Computed values

Ag4Ni2F9 (space group C2/c, No. 15) by hybrid DFT (HSE06) => calculated gap of one spin 3.55 eV
MoRh4Pt2 (space group P1, No. 1) by DFT (r2SCAN) => volume 14.4 Å³ per atom
Hf7ZrO16 (space group P-1) by DFT (r2SCAN) => electron mass (at 42° from the normal to the ac plane) 1.1 m_e, electron mass (at 38° from the normal to the bc plane) 1.5 m_e, electron mass (at 30° from the normal to the ab plane) 6.2 m_e
C13H13CuN3O3 (space group P21) by r²SCAN+rVV10 => magnetic moment 0.03 μB per atom
Co3InSnS2 (space group R-3m, No. 166) by DFT (r2SCAN) => quadrupole coupling size (S) 10.3 MHz, highest NQR line (S) 5.16 MHz
LaFeCoP2 (space group I-4m2) by DFT (r2SCAN) => field gradient Vzz (La) -4.68 ×10²¹ V/m², field gradient's asymmetry (La) 0.00, quadrupole coupling size (La) 23.3 MHz, highest NQR line (La) 5.00 MHz, field gradient Vzz (Fe) -1.81 ×10²¹ V/m², field gradient's asymmetry (Fe) 0.00
LiMgCrF6 (space group P-31c, No. 163) by r²SCAN+U => nearest neighbours (Cr–F) 1.91 Å, nearest neighbours (Li–F) 1.99 Å, nearest neighbours (Mg–F) 2.01 Å
Zr6NiSi2 (space group P-62m, No. 189) by DFT (r2SCAN) (remark: metallic, and in good metals electrons carry most of the heat) => bulk over shear modulus 2.03, longitudinal sound speed 5.76 km/s, transverse sound speed 3.14 km/s, mean sound speed 3.50 km/s, Debye temperature 389 K, minimum lattice thermal conductivity 0.93 W/(m K)
BaIrSi3 (space group I4mm, No. 107) by DFT (r2SCAN) => calculated band gap 0.00 eV
Na2ClF6 (space group P21/c, No. 14) by DFT (r2SCAN) => energy above hull 100 meV/atom, cohesive energy 2.57 eV/atom, density 2.62 g/cm³
dithallium tritelluride (Tl2Te3) (space group Cc, No. 9) by r²SCAN+rVV10 => hole mass (at 16° from the normal to the ab plane) 0.28 m_e, hole mass (along b) 0.36 m_e, hole mass (at 16° from a) 1.0 m_e
In3Ga9Al2 (space group Immm) by DFT (r2SCAN) => formation energy 0.08 eV per atom